trigonal In6N4PAs (P3m1, #156), O dopant on a N site (site 3 of 4), on 1 of 12 sublattice sites by mBEEF => theoretical highest occupied to lowest unoccupied eigenvalue gap 0.000 eV
trigonal Ga2Al4N3P3 (P3m1, #156), Te dopant on a P site (next to 4 Ga), on 1 of 12 sublattice sites by LDA => theoretical highest occupied to lowest unoccupied eigenvalue gap 0.000 eV
CuGa3As2Se2 (P-4m2), Cd substituting for Cu, 1 in 4 by LDA => theoretical highest occupied to lowest unoccupied eigenvalue gap 0.000 eV
triclinic Mg3Ti5BiO15 (P1, #1), far configuration by LDA+U => theoretical highest occupied to lowest unoccupied eigenvalue gap 1.002 eV
titanium diselenide, S dopant on a Se site in a sheet, on 1 of 24 sublattice sites by HSEsol => theoretical highest occupied to lowest unoccupied eigenvalue gap 0.119 eV
monoclinic AlB3P3As (Pm, #6), Si dopant on an As site, on 1 of 8 sublattice sites by WC => theoretical highest occupied to lowest unoccupied eigenvalue gap 0.000 eV
rhombohedral Mg2Cd4HgSe7 (R3m, #160), As dopant on a Se site (site 3 of 7), on 1 of 28 sublattice sites by HSE06 => theoretical highest occupied to lowest unoccupied eigenvalue gap 0.000 eV
monoclinic TiSn3S5Se3 (Pm, #6), Bi dopant on a S site (site 1 of 5), with 10% bismuth by r2SCAN+D3(BJ) => theoretical highest occupied to lowest unoccupied eigenvalue gap 0.000 eV
rhombohedral Sb4Te3 (R-3m, #166) by HSE06 => theoretical highest occupied to lowest unoccupied eigenvalue gap 0.027 eV
Ge3Si2 (I-4m2), neutral Ge vacancy (site 4 of 4), 30-atom cell by HSE06 => theoretical highest occupied to lowest unoccupied eigenvalue gap 0.000 eV
rock-salt cadmium(II) sulfide, Sn dopant on a S site, on 1 of 16 sublattice sites by LDA (VWN) (remark: doubtful: the moment doesn't fit the electron count, so bands are partly filled on this k-mesh) => theoretical highest occupied to lowest unoccupied eigenvalue gap 0.000 eV
stannite copper cadmium tin selenide (I-42m, #121) by HISS+SOC => theoretical highest occupied to lowest unoccupied eigenvalue gap 0.922 eV
trigonal CsKCd2P2 (P-3m1, #164), neutral P monovacancy, calculated in a cell of 24 atoms by r2SCAN0 (remark: doubtful) => theoretical highest occupied to lowest unoccupied eigenvalue gap 0.000 eV, total spin moment per cell 0.500 μ_B, maximum local spin moment 0.043 μ_B
orthorhombic In3AlN2P2 (Amm2, #38), neutral P monovacancy, calculated in a cell of 32 atoms by PBEsol (remark: doubtful: the moment doesn't fit the electron count, so bands are partly filled on this k-mesh) => theoretical highest occupied to lowest unoccupied eigenvalue gap 0.000 eV
monoclinic ordered Mg0.25Cd0.75Te (Pm, #6), vanadium dopant on a Cd site (site 3 of 3), on 1 of 12 sublattice sites by TM => theoretical highest occupied to lowest unoccupied eigenvalue gap 0.375 eV
rhombohedral Ga3AlAs3Sb (R3m, #160) by MS1 => theoretical highest occupied to lowest unoccupied eigenvalue gap 0.116 eV
triclinic Mg2CuAs2O8 (P-1, #2), neutral interstitial He atom, calculated in a cell of 26 atoms by PBEsol => theoretical highest occupied to lowest unoccupied eigenvalue gap 0.785 eV
Fr6Ga8Sn (Cm), middle pair by HSE06 => theoretical highest occupied to lowest unoccupied eigenvalue gap 0.000 eV
chalcopyrite magnesium germanium phosphide, Nb dopant on a Ge site, on 1 of 8 sublattice sites by DSH => theoretical highest occupied to lowest unoccupied eigenvalue gap 1.282 eV, total spin moment per cell 1 μ_B, maximum local spin moment 0.705 μ_B
trigonal InGa2N2As (P3m1, #156) by PBEsol => theoretical highest occupied to lowest unoccupied eigenvalue gap 0.000 eV
rhombohedral InAl2BAs4 (R3m, #160), neutral As-on-Al antisite defect (site 2 of 2), calculated in a cell of 32 atoms by HSE06 => theoretical highest occupied to lowest unoccupied eigenvalue gap 0.000 eV
Mo4S5Se2Te (P3m1), P substituting for S (site 3 of 5), 1 in 15 by r2SCAN+D3(BJ) => theoretical highest occupied to lowest unoccupied eigenvalue gap 0.000 eV
trigonal Bi3Sb3Se2Te7 (P3m1, #156) by optB88-vdW => theoretical highest occupied to lowest unoccupied eigenvalue gap 0.195 eV
Ga5AlN5As (P3m1), Cd substituting for Ga (site 1 of 5), 1 in 20 by PBEsol+D3(BJ) => theoretical highest occupied to lowest unoccupied eigenvalue gap 0.000 eV
alpha-beryllia, Co dopant on a Be site, on 1 of 36 sublattice sites by DD-r2SCANH => theoretical highest occupied to lowest unoccupied eigenvalue gap 8.536 eV, total spin moment per cell 3 μ_B, maximum local spin moment 2.694 μ_B
trigonal ordered In0.875Al0.125N (P3m1, #156), neutral In monovacancy (site 3 of 7), calculated in a cell of 48 atoms by MS-PBEl => theoretical highest occupied to lowest unoccupied eigenvalue gap 0.000 eV
monoclinic Sn3Ge2Si7 (Pm, #6), C dopant on a Ge site (next to 2 Si and 2 Sn), on 1 of 4 sublattice sites by LDA => theoretical highest occupied to lowest unoccupied eigenvalue gap 0.000 eV
tetragonal ordered Cd0.2Zn0.8O (I-4, #82), N dopant on an O site (next to 1 Cd and 3 Zn), on 1 of 15 sublattice sites by PBEsol => theoretical highest occupied to lowest unoccupied eigenvalue gap 0.000 eV
monoclinic sodium orthothioborate (C2/c, #15), neutral B monovacancy, calculated in a cell of 28 atoms by r2SCAN+rVV10 => theoretical highest occupied to lowest unoccupied eigenvalue gap 0.000 eV
rhombohedral RbScIn2Cl6 (R3, #146), Zn dopant on an In site (site 2 of 2), on 1 of 6 sublattice sites by HSE06 => theoretical highest occupied to lowest unoccupied eigenvalue gap 1.144 eV, total spin moment per cell 1 μ_B, maximum local spin moment 0.406 μ_B
monoclinic Al4N3P (Pm, #6), neutral N monovacancy (site 2 of 3), calculated in a cell of 32 atoms by LDA (remark: doubtful: the moment doesn't fit the electron count, so bands are partly filled on this k-mesh) => theoretical highest occupied to lowest unoccupied eigenvalue gap 0.000 eV
triclinic Gd2V2O7 (P-1, #2), neutral Gd monovacancy (site 2 of 2), calculated in a cell of 44 atoms by r2SCAN0 (remark: not the ground state) => theoretical highest occupied to lowest unoccupied eigenvalue gap 2.659 eV, total spin moment per cell 54 μ_B, maximum local spin moment 6.949 μ_B